According to MACE-MPA-0 (machine-learned potential), trigonal Co2IrSi6 [P-3m1] has a Voigt–Reuss–Hill shear modulus of 47.51 GPa, an E_Hill of 131.0 GPa, a single-crystal elastic constant C11 of 255.0 GPa, a single-crystal elastic constant C12 of 142.9 GPa, a single-crystal elastic constant C13 of 141.4 GPa and a single-crystal elastic constant C33 of 260.9 GPa.

According to MACE-MPA-0 (machine-learned potential), cubic ordered GaSb0.75P0.25 [P-43m] has a Voigt–Reuss–Hill shear modulus of 28.03 GPa, an E_Hill of 71.57 GPa, a single-crystal elastic constant C11 of 76.11 GPa, a single-crystal elastic constant C12 of 42.06 GPa, a single-crystal elastic constant C44 of 39.15 GPa and a Poisson's ratio (Voigt–Reuss–Hill average) of 0.277.

At the PET-OMat-S (machine-learned potential) level, tetragonal Ir2AgTi [P4/mmm] shows a Voigt–Reuss–Hill shear modulus of 103.8 GPa, an E_Hill of 268.5 GPa, a single-crystal elastic constant C11 of 315.8 GPa, a single-crystal elastic constant C12 of 148.6 GPa, a single-crystal elastic constant C13 of 178.6 GPa and a single-crystal elastic constant C33 of 303.8 GPa.

At the Stillinger-Weber (force field) level, tetragonal ordered Cd0.5Zn0.5Se [P-4m2] shows a Voigt–Reuss–Hill shear modulus of 29.46 GPa, an E_Hill of 75.84 GPa, an energy relative to the R3m phase of -5.67 meV atom⁻¹, a Poisson's ratio (Voigt–Reuss–Hill average) of 0.287, a polycrystalline P-wave velocity of 4.216 km s⁻¹ and a transverse elastic wave velocity in the polycrystal of 2.304 km s⁻¹.

At the PET-OMat-S+D3(BJ) (machine-learned potential) level, monoclinic ordered InSe0.75S0.25 [Cm] shows a Voigt–Reuss–Hill shear modulus of 15.79 GPa, an E_Hill of 39.79 GPa and a Poisson's ratio (Voigt–Reuss–Hill average) of 0.260.

According to DFT (LDA), FeSi-type RuGe has a Voigt–Reuss–Hill shear modulus of 88.23 GPa, an E_Hill of 231.6 GPa, a single-crystal elastic constant C11 of 278.2 GPa, a single-crystal elastic constant C12 of 170.0 GPa, a single-crystal elastic constant C44 of 122.5 GPa and a Poisson's ratio (Voigt–Reuss–Hill average) of 0.313.

Measurements on ZnO (P63mc) find a Young's modulus of 125 GPa (polycrystal, 298 K) and a Poisson's ratio of 0.348 (ceramic, 298 K, 1.8% porosity). Measurements on ZnO (wurtzite, P63mc) find a shear modulus of 45 GPa. At the rigid-ion Morse (force field) level, B1 ZnO shows a Voigt–Reuss–Hill shear modulus of 114.2 GPa, an E_Hill of 285.6 GPa, a single-crystal elastic constant C11 of 326.3 GPa, a single-crystal elastic constant C12 of 123.5 GPa, a single-crystal elastic constant C44 of 123.6 GPa and a Poisson's ratio (Voigt–Reuss–Hill average) of 0.251.

According to DFT (r2SCAN), monoclinic RbCOF3 [P21/c] has a Voigt–Reuss–Hill shear modulus of 6.15 GPa, an E_Hill of 16.61 GPa, a Poisson's ratio (Voigt–Reuss–Hill average) of 0.352, a polycrystalline P-wave velocity of 2.969 km s⁻¹ and a transverse elastic wave velocity in the polycrystal of 1.420 km s⁻¹.

At the PET-MAD-S 1.6 (machine-learned potential) level, TaSiC2 [P63mc] shows a Voigt–Reuss–Hill shear modulus of 109.8 GPa, an E_Hill of 280.1 GPa, a single-crystal elastic constant C11 of 367.8 GPa, a single-crystal elastic constant C12 of 91.89 GPa, a single-crystal elastic constant C13 of 131.0 GPa and a single-crystal elastic constant C33 of 438.4 GPa.

At the PET-OMAD-S (machine-learned potential) level, ScGa2AlN4 [P3m1] shows a Voigt–Reuss–Hill shear modulus of 73.26 GPa, an E_Hill of 192.5 GPa, a single-crystal elastic constant C11 of 293.4 GPa, a single-crystal elastic constant C12 of 123.4 GPa, a single-crystal elastic constant C13 of 103.5 GPa and a single-crystal elastic constant C33 of 302.0 GPa.

According to EAM (force field), trigonal Ni4PtCo5 [P3m1] has a Voigt–Reuss–Hill shear modulus of 63.80 GPa, an E_Hill of 171.0 GPa, a single-crystal elastic constant C11 of 268.0 GPa, a single-crystal elastic constant C12 of 155.1 GPa, a single-crystal elastic constant C13 of 113.8 GPa and a single-crystal elastic constant C33 of 298.9 GPa.

According to DFT-PBE, SnSe2 [I-42d] has a Voigt–Reuss–Hill shear modulus of 6.08 GPa, an E_Hill of 15.15 GPa, a single-crystal elastic constant C11 of 17.96 GPa, a single-crystal elastic constant C12 of 0.22 GPa and a single-crystal elastic constant C13 of 10.94 GPa.

In experiments on Ge (Fd-3m), the shear modulus is 54.8 GPa and the Young's modulus is 130 GPa. According to GFN1-xTB (tight binding), 2H-Ge has a Voigt–Reuss–Hill shear modulus of 31.53 GPa, an E_Hill of 82.24 GPa, a single-crystal elastic constant C11 of 115.7 GPa, a single-crystal elastic constant C12 of 54.46 GPa, a single-crystal elastic constant C13 of 40.16 GPa and a single-crystal elastic constant C33 of 128.1 GPa.

At the EAM (force field) level, CoAg [P2/m] shows a Voigt–Reuss–Hill shear modulus of 49.46 GPa, an E_Hill of 133.9 GPa, a Poisson's ratio (Voigt–Reuss–Hill average) of 0.354, a polycrystalline P-wave velocity of 4.750 km s⁻¹, a transverse elastic wave velocity in the polycrystal of 2.259 km s⁻¹ and a Debye temperature derived from elastic moduli of 311.8 K.

According to PET-OMAD-S (machine-learned potential), monoclinic ordered Sn0.2Si0.3Ge0.5 [Cm] has a Voigt–Reuss–Hill shear modulus of 33.63 GPa, an E_Hill of 85.74 GPa, a Poisson's ratio (Voigt–Reuss–Hill average) of 0.275, an empirically predicted hardness HV of 5.077 GPa, a polycrystalline P-wave velocity of 4.768 km s⁻¹ and a transverse elastic wave velocity in the polycrystal of 2.656 km s⁻¹.

According to MACE-MPA-0+D3(BJ) (machine-learned potential), rhombohedral Al2GaGdO6 [R3] has a Voigt–Reuss–Hill shear modulus of 84.24 GPa, an E_Hill of 219.4 GPa, a single-crystal elastic constant C11 of 341.3 GPa, a single-crystal elastic constant C12 of 163.1 GPa, a single-crystal elastic constant C13 of 100.9 GPa and a single-crystal elastic constant C33 of 274.5 GPa.